Computed values

Al1 N2 Ti1 (I4_1/amd), sulfur trapped by the nitrogen vacancy, S surrounded by 3 Al, 3 Ti and 2 N by DFT-r2SCAN => d_min(S-Al) 2.19 angstrom, d_min(S-Ti) 2.27 angstrom, d_min(S-N) 2.84 angstrom, distance from S to the nearest ideal N lattice site (vacant) 0.02 angstrom
decomposition of SiH3CH2CHCH2* into SiH2CH2CHCH2* and H* over Ni/Si-terminated NiSi(010) (lattice constants ordered b < a < c) by harmonic transition-state theory on RPBE//rev-vdW-DF2 => log10 of the forward rate constant in s⁻¹ at 200 °C 12.0, log10 of the forward rate constant in s⁻¹ at 300 °C 12.2, log10 of the forward rate constant in s⁻¹ at 400 °C 12.4, common logarithm of the rate constant of the back reaction in s⁻¹ per site, at 300 °C and unit coverages 9.8, log₁₀ of the surface reaction probability per collision from the gas phase at 300 °C 0.0
argutite (GeO2), Ag incorporated on the Ge sublattice, charge -1, spin 1, about D2h symmetry, nucleus: O with 2 Ge at 1.82 to 1.84 Å and 1 Ag at 2.06 Å, 2.06 Å from the atom with the most spin, mean of 4 alike by PBEsol on HSE06 geometries => ¹⁷O Fermi contact term -34.9 MHz, axial component of the ¹⁷O hyperfine tensor, (A∥ − A_iso)/2 -14.5 MHz, ¹⁷O NQCC 8.06 MHz, integrated spin magnetization in the atom's Voronoi volume 0.171 electrons
Nb2N (P-31m), interstitial F, under 1 bar each of HF and H2, if no compound forms by PBEsol on rescaled r2SCAN geometries (remark: not checked against measurements) => log₁₀ solubility of F (F/host atomic ratio) at 100 °C -37.0, log₁₀ solubility of F (F/host atomic ratio) at 400 °C -22.7, log₁₀ solubility of F (F/host atomic ratio) at 800 °C -16.0